Calculated properties

Q: What does DFT (LDA) give for the Ru-Al compound Ru2Al3 in I4/mmm, No. 139?
A: The density of states within about 0.4 eV of the Fermi level is 0.359 states/eV per atom.

Q: What does DFT-HSE06 give for the Hf4C2SbAs (11-20) surface in P-6m2, No. 187 (6.7 Å film)?
A: The calculated band gap is 0.00 eV.

Task: estimate the PET-MAD-S 1.6 (machine-learned potential) result for the Ca-Au-Zn compound CaAuZn2 in Cmcm, No. 63 (remark: without LO-TO splitting).
Answer: top optical phonon 209 cm-1

Task: estimate the MACE-MPA-0 (machine-learned potential) result for the (001) facet of GaNbO4 (gallium niobate) in P2/c, No. 13 (7.4 Å film).
Answer: surface energy 1.02 J/m2

Task: estimate the OFR2 result for a neutral scandium self-interstitial (Sc_i) in Sc-Pt-Bi compound Sc6PtBi2 in P31m, No. 157 (27-atom cell, from the pure elements) (remark: doubtful: it includes the strain energy of another functional's geometry).
Answer: defect formation energy 2.38 eV

Q: What does DFT-HSE06 give for the (100) facet of Rb2NiBr5 (rubidium nickel bromide) in I4mm, No. 107 (11.1 Å film)?
A: The largest spin moment on one atom is 1.197 μB.

Q: What does DFT-r2SCAN give for an aluminum atom occupying a gallium lattice site (Al_Ga) (site 4 of 5) in ordered In0.375Ga0.625P0.875As0.125 in Pmm2, No. 25 (1 in 10)?
A: The substitution energy is -0.41 eV.

Q: What does DFT-r2SCAN give for the (11-20) surface of SrCaPtAl in R3m (8.6 Å film)?
A: The mean distance to the nearest neighbour is 2.724 Å, the distance between the film's outermost nuclei is 6.874 Å and the shortest distance between two atoms is 2.402 Å.

Q: What does rev-vdW-DF2 give for a sheet of PbSnTe2 in Amm2 (2 layers) (remark: doubtful)?
A: The ionization energy is 4.12 eV.

Task: estimate the DFT-r2SCAN result for a silicon atom occupying an aluminum lattice site (Si_Al) in Pt-Cu-Al compound Pt2CuAl in P4/mmm, No. 123 (12.5% Si) (remark: doubtful: the k-mesh, or the interpolation on it, may be too coarse).
Answer: density of states within about 0.4 eV of the Fermi level 0.206 states/eV per atom

Task: estimate the DFT-HSE06 result for the (11-20) surface of Sc4SnC2Se in P-6m2 (3.4 Å film).
Answer: ionization energy 3.65 eV

Q: What does DFT-HSE06 give for the (11-20) facet of Ba-Rh-Zn compound BaRh2Zn in R3m, No. 160 (4.4 Å film) (remark: doubtful)?
A: The electron affinity is 3.57 eV.

Task: estimate the TM result for P substituting for Se (site 1 of 5) in HfSSe in P1 (1 in 10).
Answer: calculated widest gap near the Fermi level 0.592 eV and calculated gap between filled and empty levels 0.000 eV

Task: estimate the EAM (force field) result for the (110) facet of Au-Cu compound AuCu4 in I4/m, No. 87 (16.5 Å film).
Answer: surface energy 1.64 J/m2
Experiment gives Cu0.8Au0.2 (alloy) a mean surface energy of 1.16 J/m² (1123 K).

Task: estimate the DFT-HSE06 result for Zn3Al4Ga in R-3m.
Answer: calculated band gap 0.00 eV

Q: What does DFT-r2SCAN give for an aluminum atom occupying an arsenic lattice site (Al_As) in La4GeAs2 in I-42d, No. 122 (1 in 8)?
A: The substitution energy is 3.02 eV.